With rev-vdW-DF2, we obtain for the band of the antisymmetric Hf-Cl stretch of Cl bonded to Hf (one mode per cell) at the reacting site before the step O-H* + O-HfCl3* → (O)2HfCl2* + HCl (earlier: HfCl4 binds at O-H and loses Cl as HCl) on amorphous SiO2 with 4.1 OH per nm² (1.5 nm² cell) (remark: not checked against measurements; one small patch, and a learned potential made the glass; less sure, as it couples to atoms that were held) an IR intensity per cell with the field normal to the surface of 2.3 km/mol.
With PBEsol, we obtain for the band of the antisymmetric deformation of GeH3 bonded to Si (4 modes per cell) at the reacting site after the step Ge2H6(g) → GeH3* + GeH3* (at the two atoms of one dimer (bare Si and bare Si)) on otherwise H-terminated Si(001)-2×1 (slab model with a cell area of 2.4 nm²) (remark: not checked against measurements; the product may have lower forms; rough, from few k-points) an integrated IR absorption intensity per cell, summed over both in-plane polarisations of 220 km/mol.
Calculations on the band of the antisymmetric C-H stretch of CH3 bonded to N (2 modes per cell) at the reacting site after the step N-H* + SiMe2(NMe2)2 → N-SiMe2(NMe2)* + HNMe2 on (0001) surface of β-Si3N4 bearing 6.0 NH2 and 6.0 NH per square nanometer (slab model with a cell area of 1.5 nm²) with r2SCAN+rVV10 (remark: not checked against measurements; the product may have lower forms) yield an IR intensity per cell with the field normal to the surface of 5.5 km/mol.
With PBEsol, we obtain for the band of the Hf-O stretch of OH bonded to two Hf (mixed with the skeletal bend at Hf bonded to three Cl and three O; one mode per cell) at the reacting site before the step O-HfCl3* + H2O → O-HfCl2(OH)* + HCl (earlier: HfCl4 binds at O-H and loses Cl as HCl) on hydroxylated monoclinic HfO2(-111), with 2.3 terminal OH and 2.3 bridging OH per nm² (1.3 nm² cell) (remark: not checked against measurements; less sure, as it couples to atoms that were held) an IR intensity per cell with the field normal to the surface of 1.9 km/mol.
With rev-vdW-DF2, we obtain for the band of the bend of OH bonded to two Al (one mode per cell) at the reacting site after the step O-H* + SiH3(NSi2H6) → O-SiH3* + disilazane on hydroxylated α-Al2O3(0001), with 15.3 bridging OH per nm² (1.4 nm² cell) (remark: not checked against measurements; the product may have lower forms) an IR intensity per cell with the field normal to the surface of 5.0 km/mol.
With PBEsol, we obtain for the band of the antisymmetric Ge-H stretch of GeH2 bonded to two Ge (2 modes per cell) at the reacting site before the step H* + H* → H2(g) (with both atoms from the first of two neighbouring top atoms that aren't dimerised (GeH-H and GeH-H); each site atom also has an outer H) on hydrogen-covered 2×1 germanium (001) surface (slab model with a cell area of 2.6 nm²) (remark: not checked against measurements) an IR intensity per cell with the field normal to the surface of 11 km/mol.
With PBEsol, we obtain for the band of the Mo-O stretch of O bonded to Mo and Ru (one mode per cell) at the reacting site after the step MoOCl4 → MoOCl3* + Cl* on Ru(0001) (clean) (slab model with a cell area of 1.0 nm²) (remark: not checked against measurements; the product may have lower forms) an IR intensity per cell with the field normal to the surface of 5.2 km/mol.